Calculated properties

ordered MgSe₀.₅Te₀.₅(112̄0) surface in R3m, No. 160 (6.6 Å slab) was studied in PBEsol, where its electron affinity (EA) equals 3.36 eV.
Within LDA, SnSi₈C(112̄0) surface in R3m, No. 160 (3.8 Å slab) is found to have an IP of 5.21 eV.
Ti₄SiC₂Sb in P6̄m2, No. 187 was studied in SevenNet-0 (machine-learned potential), where its elastic stiffness coefficient c44 equals 67.31 GPa, its Voigt-Reuss-Hill Poisson ratio ν_VRH equals 0.324, its longitudinal wave velocity of the polycrystalline aggregate equals 6.387 km s⁻¹, its S-wave velocity of the polycrystalline material equals 3.262 km s⁻¹ and its Debye characteristic temperature from elastic data equals 450.2 K.
Within r2SCAN+D3(BJ), the (100) surface of In4SbSe3 in I4/mmm (14.7 Å film) is found to have a surface energy of 0.46 J/m².
Within MACE-MPA-0 (machine-learned potential), a neutral Ti-on-Al antisite in Al₃CuTi₂ in P6₃/mmc, No. 194 (pure-element reservoirs, 36-atom supercell) is found to have a formation energy E_f of 0.86 eV.
Within r2SCAN+D4, F at the N position in zinc-blende gallium nitride (1/16 substitution) is found to have a computed width of the largest electronic gap close to E_F of 1.415 eV and a computed energy gap between occupied and unoccupied states of 1.415 eV. In experiments on undoped GaN (cubic, F-43m), the band gap is 3.3 eV.
Hf₃WY₃N₈ in R3̄m, No. 166 was studied in r2SCAN, where its mean atomic volume equals 13.1 Å³ per atom.
Within AM05, NiAu3 in P4/mmm (remark: doubtful: the average over energy may be far from the value at the Fermi level itself, and can even change the other way) is found to have a density of electronic states g(E) within roughly 0.4 eV on either side of the Fermi level of 0.966 states/eV per atom.
Within HSE06, PtCo₄Fe₄ in Imm2, No. 44 (remark: doubtful: it includes the strain energy of another functional's geometry) is found to have an enthalpy of mixing ΔH_mix from the I4/mmm end members Co₈Pt and Fe₈Pt of 12.67 meV per atom.
Within r2SCAN, WHf₃C₄(010) surface in C2/m, No. 12 (8.0 Å slab) is found to have a workfunction of 3.44 eV.
Bi substituting for Sn in HfNi6Sn in P4/mmm (1 in 4) was studied in r2SCAN, where its a equals 3.707 angstrom, its c equals 7.383 angstrom, its avg. dopant–NN distance (12 neighbors) equals 2.651 angstrom and its change in cell volume per atom equals 1.002 %.
Sn₂VBaF₈(010) surface in P1̄, No. 2 (16.5 Å slab) was studied in HSE06, where its magnetic moment equals 0.25 μ_B/atom.
Within r2SCAN, the (100) surface of CaMgPt2Al in I-4m2 (8.2 Å film) is found to have a surface energy of 1.13 J/m².
Within HSE06, AuLuSi(112̄0) surface in P6̄m2, No. 187 (8.5 Å slab) is found to have a density of electronic states g(E) within roughly 0.2 eV on either side of the Fermi level of 0.381 states/eV per atom.
A neutral Pd-on-Al antisite (14-fold site) in Pd4CuAl3 in P4/mmm (32-atom cell, from the pure elements) was studied in PBEsol, where its formation energy E_f equals 1.31 eV.
Pd at the Au position in Zn₃Cu₂Au₃ in P6̄2m, No. 189 (1/9 substitution) was studied in MS1, where its density of electronic states g(E) within roughly 0.4 eV on either side of the Fermi level equals 0.305 states/eV per atom.
A neutral Sr vacancy (9-fold site) in MnCoLaSr₂O₇ in I4mm, No. 107 (48 atoms/cell) was studied in PBEsol, where its average outward breathing displacement of the defect's nearest neighbours equals 0.089 angstrom and its maximum host-atom displacement Δr_max equals 0.129 angstrom.
Within HSE06, a film, in (110) orientation, of Ni₂PtCo₂ (roughly 7 angstroms thick, using the ordered phase's crystallographic axes) (remark: doubtful: the cells may be in different spin or electronic states, so their differences needn't come from the stated change) is found to have a magnetic moment of 1.22 μ_B/atom.
Pt₂Co(001) surface in Cmcm, No. 63 (9.5 Å slab) was studied in LDA (remark: doubtful: it includes the strain energy of another functional's geometry), where its surface energy equals 2.65 J/m².
Within r2SCAN, Al₄Ni₂PtCo(110) surface in P4mm, No. 99 (10.2 Å slab) is found to have a magnetic moment of 0.13 μ_B/atom.
Within HSE06, Si at the Ga position in GaAuZr in Pnma, No. 62 (1/8 substitution) is found to have a computed energy gap between occupied and unoccupied states of 0.000 eV.
Ir at the Co position (site 2 of 3) in Ni₅Co₃Ru₂ in P3m1, No. 156 (8.33% Ir substitution) was studied in PBEsol, where its a equals 2.545 angstrom, its c equals 20.10 angstrom, its avg. dopant–NN distance (12 neighbors) equals 2.536 angstrom and its change in cell volume per atom equals 0.914 %.
A film, in (010) orientation, of Zr₃Fe₂Si₄ (thickness ≈ 8 Å, indices referred to the ordered cell, Cu substituted for the outermost Fe) was studied in HISS, where its workfunction equals 4.39 eV.
Within HSE06, SnSr₅Se₆(010) surface in C2/m, No. 12 (13.1 Å slab) is found to have a computed VBM–CBM gap of 2.29 eV.